{"compound": "ZrB2 (zirconium diboride)", "space_group": "P6/mmm", "system": "sodium interstitial defect (Na_i)", "method": "optB86b-vdW on r2SCAN geometries", "remark": "not checked against measurements; may not be converged with the cell's size", "E_sol(Na) vs. bulk Na [eV]": 11.39}
{"compound": "Ni2Si", "space_group": "Pnma", "system": "Ru on Ni's site, the lowest of the inequivalent sites, rich limits set by the pure elements or spontaneous vacancies, ignoring other compounds", "method": "r²SCAN", "remark": "not checked against measurements", "solution energy of Ru under Ni-rich conditions, relative to bulk Ru [eV]": 0.07, "solution energy of Ru under Si-rich conditions, relative to bulk Ru [eV]": -0.72}
{"compound": "WSi2", "space_group": "I4/mmm", "system": "Cd on W's site", "method": "optB86b-vdW on r2SCAN geometries", "remark": "not checked against measurements; may not be converged with the cell's size", "Cd impurity formation energy, referenced to bulk Cd and bulk W [eV]": 4.56}
{"compound": "OsAl", "space_group": "Pm-3m", "system": "Pt on Al's site, rich limits set by the pure elements or spontaneous vacancies, ignoring other compounds", "method": "r²SCAN", "remark": "not checked against measurements", "solution energy of Pt under Os-rich conditions, relative to bulk Pt [eV]": 0.98, "solution energy of Pt under Al-rich conditions, relative to bulk Pt [eV]": 1.86}
{"compound": "Ti atom dissolved interstitially in amorphous Al3O3N", "system": "charge state +4, E_F at midgap, averaged over the lowest-energy site of each cell", "method": "r2SCAN+rVV10 on r2SCAN geometries", "remark": "not checked against measurements; a learned potential made the glass", "solution energy with bulk titanium as the reference state [eV]": -0.02, "E_sol (ref. free Ti atom) [eV]": -4.90}
{"compound": "Ir atom dissolved interstitially in amorphous HfAl2O5", "system": "charge state -1, E_F at midgap, averaged over the lowest-energy site of each cell", "method": "r²SCAN", "remark": "not checked against measurements; a learned potential made the glass; the glass settled further in some cells", "solution energy with bulk iridium as the reference state [eV]": 4.03, "E_sol (ref. free Ir atom) [eV]": -3.08}
{"compound": "an extra Al atom in amorphous GeS2", "system": "charge +1, Fermi level at mid-gap, mean over cells' lowest sites", "method": "r2SCAN+rVV10 on r2SCAN geometries", "remark": "not checked against measurements; a learned potential made the glass; the guest binds to a flaw of the glass in some cells", "solution energy with bulk aluminum as the reference state [eV]": -2.40, "E_sol (ref. free Al atom) [eV]": -6.13}
{"compound": "CoSi2 (cobalt disilicide)", "space_group": "Fm-3m", "system": "cadmium interstitial defect (Cd_i)", "method": "PBEsol on r2SCAN geometries", "remark": "not checked against measurements; it pushes an atom of Co off its site", "E_sol(Cd) vs. bulk Cd [eV]": 3.10}
{"compound": "Zr", "space_group": "P63/mmc", "system": "B trapped at a vacancy, B next to 6 Zr, including the vacancy's formation, B taken from B2H6 with release of H2", "method": "r2SCAN+rVV10 on rescaled r2SCAN geometries", "remark": "not checked against measurements; a site further from the vacancy may bind it more", "solution energy without ZPE correction [eV]": 1.86, "energy of solution corrected for zero-point vibrations using r2SCAN frequencies [eV]": 1.51}
{"compound": "Pt atom dissolved interstitially in amorphous Ru37Ta37N26", "system": "inserted into the largest voids, then relaxed, average over sites", "method": "PBEsol on r2SCAN geometries", "remark": "not checked against measurements; a learned potential made the glass", "solution energy with bulk platinum as the reference state [eV]": 0.11}
{"compound": "interstitial W atom in normal-density a-SiO2 generated by bond switching", "system": "charge state +1, E_F at midgap, averaged over the lowest-energy site of each cell", "method": "HSE06 on r2SCAN geometries", "remark": "not checked against measurements; the glass is a bond-switching model", "E_sol (ref. free W atom) [eV]": -1.97}
{"compound": "HfN (hafnium nitride)", "space_group": "Fm-3m", "system": "tin substituting for hafnium (SnHf), element-rich limits at μ_i = μ_i(pure element) or where a vacancy formation energy reaches zero, other compounds neglected", "method": "RPBE on r2SCAN geometries", "remark": "not checked against measurements", "solution energy of Sn under Hf-rich conditions, relative to bulk Sn [eV]": 5.73, "solution energy of Sn under N-rich conditions, relative to bulk Sn [eV]": 4.97}